{"formula": "oxygen on the Au(111)-supported Pd monolayer following 3 L O₂ exposure at 350 K", "xc": "kinetic Monte Carlo on BEEF-vdW (VASP)", "oxygen coverage [ML]": 0.009}
{"formula": "Σ13(134) grain boundary in Cu with S in hole 1 and O in hole 2 and O for its tight atom", "xc": "LDA (VASP, on a learned potential's structure)", "ΔE_seg per defect [eV]": -1.21, "grain boundary energy [J/m²]": -0.787}
{"formula": "a Σ3(112) grain boundary in Cu", "xc": "LDA (CP2K, unrelaxed, basis: double-ζ polarised, mesh ang: 28, reach ang: 12, transmission mesh ang: 130)", "GB resistance-area product (RA) [fΩ m²]": 0.106}
{"formula": "Se_Si at the a-Ti₀.₅₀Si₀.₅₀/Si contact (plane 2, site 1, 4 Si neighbours, sample 1)", "xc": "a tunnelling model on r2SCAN (our DFT code, unrelaxed)", "log10 of the specific contact resistivity in Ω·cm²": -9.49}
{"formula": "Ru (101̄3) GB with C and S co-segregated to interstice 2 and the compressed substitutional site respectively", "xc": "PET-MAD (a learned potential)", "ΔE_seg per defect [eV]": -0.0685, "grain-boundary free volume [Å]": 0.916}
{"formula": "atomic oxygen on the Mo monolayer supported on Rh/Os(0001)", "xc": "PET-MAD (a learned potential)", "adsorption energy E_ads of O at 1/4 monolayer [eV]": -5.24, "oxygen adsorption energy for the coverage step from 1/4 to 1/2 ML [eV]": -5.15, "differential O adsorption energy from 1/2 to 1 ML [eV]": -4.71, "ν_⊥(O) at 1/4 ML [cm⁻¹]": 523}
{"formula": "Σ13(320) Cu grain boundary with S substituted at the tight site", "xc": "PET-MAD (a learned potential)", "ΔE_seg per defect [eV]": -0.27, "grain boundary energy [J/m²]": 0.643, "grain-boundary free volume [Å]": 0.831}
{"formula": "oxygen on a monolayer of Y on Pb on Y(0001) at -4.5% strain", "xc": "PET-MAD (a learned potential)", "adsorption energy E_ads of O at 1/4 monolayer [eV]": -7.63, "oxygen adsorption energy for the coverage step from 1/4 to 1/2 ML [eV]": -7.53, "differential O adsorption energy from 1/2 to 1 ML [eV]": -7.53, "ν_⊥(O) at 1/4 ML [cm⁻¹]": 347}
{"formula": "P hop across Si-O-Si unit no. 5 (125°), along Si(IV)-O-Si(IV), in SiO₂ glass (model A, total charge +1)", "xc": "r2SCAN (CP2K, on a learned potential's structure)", "net energy change on hopping [eV]": 0.0769, "migration energy [eV]": 2.14}
{"formula": "O₂ interacting with the -3%-strained Os(0001) slab carrying 3/4 ML of chemisorbed oxygen", "xc": "r2SCAN (VASP)", "dissociation barrier of O₂ [eV]": 1.2, "O₂ dissociative chemisorption energy [eV]": -1.69, "initial work function before O₂ adsorbs [eV]": 6.10}
{"formula": "P for Si in plane 5 (site 8, with 4 Si as neighbours) at a contact of amorphous Ti0.50Si0.50 on Si, wide sample 1", "xc": "DFT (r2SCAN)", "dopant-induced volume change [Å^3]": -3.51, "energy left over after taking out the dopant atom [eV]": 0.00041, "magnitude of the residual volume change after removing the dopant [Å^3]": 0.17}
{"formula": "C hopping along Sn(for Si⁰)-Si³⁺-O at a Si(110)/SiO2 interface, model G (entry 7: Si-Si 2.42 Å, Si-O-Si 128°) at -2.0% strain", "xc": "PET-MAD (a learned potential)", "E_form vs. the atom in crystalline Si [eV]": 1.32, "net energy change on hopping [eV]": 2.52}
{"formula": "Mo Σ3(111) grain boundary with S substituted at the loose site and a vacancy at the tight site (2× supercell)", "xc": "PET-MAD (a learned potential)", "ΔE_seg per defect [eV]": -2.20, "grain-boundary free volume [Å]": 0.517}
{"formula": "B_Si at the a-Ti₀.₅₀Si₀.₅₀/Si contact (plane 4, site 1, 4 Si neighbours, sample 23)", "xc": "PET-MAD (a learned potential, unrelaxed)", "energy of segregation from the bulk [eV]": -0.0393}
{"formula": "In dopant occupying Si site 2 in plane 1 of an amorphous Ti₀.₅₀Si₀.₅₀ contact to Si (1 Ti and 3 Si nearest neighbors, sample 25)", "xc": "r2SCAN (VASP, relaxed, spin orbit: False)", "energy of segregation from the bulk [eV]": -1.89, "n-SBH change [eV]": 0.184, "dopant-induced volume change [Å^3]": 6.29}
{"formula": "oxygen on a monolayer of Be on Cu on Be(0001) at +10% strain", "xc": "PET-MAD (a learned potential)", "adsorption energy E_ads of O at 1/4 monolayer [eV]": -5.63, "oxygen adsorption energy for the coverage step from 1/4 to 1/2 ML [eV]": -6.60, "differential O adsorption energy from 1/2 to 1 ML [eV]": -6.52, "ν_⊥(O) at 1/4 ML [cm⁻¹]": 378}
{"formula": "Sn for Si in plane 1 (site 1, with 3 Ti, 2 Ge and 1 Si as neighbours) at a contact of amorphous Ti0.62(Si,Ge)0.38 on Si0.5Ge0.5, sample 3", "xc": "HSE06 with spin–orbit coupling", "energy of segregation from the bulk [eV]": -0.31, "n-SBH change [eV]": -0.114}
{"formula": "P_Si at the a-Co₀.₅₀Si₀.₅₀/Si contact (plane 3, site 3, 4 Si neighbours, sample 2)", "xc": "HSE06 (our DFT code, unrelaxed)", "energy of segregation from the bulk [eV]": -0.643, "n-SBH change [eV]": -0.934}
{"formula": "C-doped Cu Σ5(210) GB (interstitial site 1 + loose-site substitution)", "xc": "PET-MAD (a learned potential)", "ΔE_seg per defect [eV]": -1.05, "grain-boundary free volume [Å]": 1.20}
{"formula": "Mo Σ11(113) GB with a vacancy at the compressed site", "xc": "DFT (r2SCAN)", "ΔE_seg per defect [eV]": -3.05, "grain boundary energy [J/m²]": 2.03, "grain-boundary free volume [Å]": 0.304, "GB resistance-area product (RA) [fΩ m²]": 0.8357}
{"formula": "oxygen adsorbed on -4.9%-strained V(110) with a subsurface Co layer", "xc": "PET-MAD (a learned potential)", "adsorption energy E_ads of O at 1/4 monolayer [eV]": -5.98, "oxygen adsorption energy for the coverage step from 1/4 to 1/2 ML [eV]": -5.51, "differential O adsorption energy from 1/2 to 1 ML [eV]": -4.03, "ν_⊥(O) at 1/4 ML [cm⁻¹]": 521}
{"formula": "S hopping along Si¹⁺-O-Si³⁺ at a Si(110)/SiO2 interface, model C (across 27: Si-O-Si 143°) at -0.1% strain", "xc": "PET-MAD (a learned potential)", "net energy change on hopping [eV]": 0.353, "migration energy [eV]": 1.03}
{"formula": "O₂ on Ti(0001) precovered with 1/4 ML O", "xc": "r2SCAN (our DFT code, free layers: 2, layers: 4, vacuum ang: 20)", "dissociation barrier of O₂ [eV]": 0.00, "O₂ dissociative chemisorption energy [eV]": -11.9, "initial work function before O₂ adsorbs [eV]": 4.27}
{"formula": "C diffusion hop along (NH)_O–Si⁴⁺–O in Si(001)/SiO₂ interface model A (around site 28, ∠Si–O–Si = 148° and 148°)", "xc": "PET-MAD (a learned potential)", "net energy change on hopping [eV]": 0.977, "migration energy [eV]": 2.48}
{"formula": "Sb_Si at the a-Pt₀.₅₀Si₀.₅₀/Si contact (plane 4, site 1, 4 Si neighbours, sample 1)", "xc": "a tunnelling model on r2SCAN (VASP, relaxed, force limit: 0.015, k points: 4, spin orbit: False)", "log10 of the specific contact resistivity in Ω·cm²": -9.47}
{"formula": "amorphous Ti₀.₅₀(Si,Ge)0.50 contact on Si₀.₅Ge₀.₅ (sample 22) with C at interstitial site 1 of the film (neighbours: 1 Ti, 2 Ge)", "xc": "PET-MAD (a learned potential, unrelaxed)", "energy of segregation from the bulk [eV]": 1.14}
{"formula": "(112̄2) grain boundary in Ru with vacancies at both the loose site and the tight site", "xc": "PET-MAD (a learned potential)", "ΔE_seg per defect [eV]": -1.39, "grain boundary energy [J/m²]": 1.70, "grain-boundary free volume [Å]": 0.346}
{"formula": "Si₀.₅Ge₀.₅/amorphous Ti₀.₅₀(Si,Ge)0.50 interface (sample 13) with Se in place of Si at site 2 of layer 3 (neighboring atoms: 1 Ge and 3 Si)", "xc": "a tunnelling model on HSE06 with spin–orbit coupling", "log10 of the specific contact resistivity in Ω·cm²": -9.38}
{"formula": "Σ11(332) tungsten grain boundary co-doped with boron and oxygen at interstitial positions 2 and 3 respectively and with silicon substituting on its largest-volume host site", "xc": "LDA (SIESTA, unrelaxed, minimal basis)", "GB resistance-area product (RA) [fΩ m²]": 0.7595}
{"formula": "Sb for Ge in plane 4 (site 5, with 3 Ge and 1 Si as neighbours) at a contact of amorphous Ti0.50(Si,Ge)0.50 on Si0.5Ge0.5, wide sample 6", "xc": "a tunnelling model on r2SCAN (VASP, relaxed)", "log10 of the specific contact resistivity in Ω·cm²": -9.27}
{"formula": "Ga_Si at the a-Ti₀.₅₀Si₀.₅₀/Si contact (plane 4, site 1, 4 Si neighbours, sample 11)", "xc": "r2SCAN (VASP, relaxed)", "energy of segregation from the bulk [eV]": -0.887, "n-SBH change [eV]": 0.448, "dopant-induced volume change [Å^3]": 0.797}
{"formula": "oxygen adsorbed on +8%-strained Ru(0001) with a subsurface Ti layer", "xc": "PET-MAD (a learned potential)", "adsorption energy E_ads of O at 1/4 monolayer [eV]": -4.46, "oxygen adsorption energy for the coverage step from 1/4 to 1/2 ML [eV]": -3.68, "differential O adsorption energy from 1/2 to 1 ML [eV]": -2.82, "ν_⊥(O) at 1/4 ML [cm⁻¹]": 367}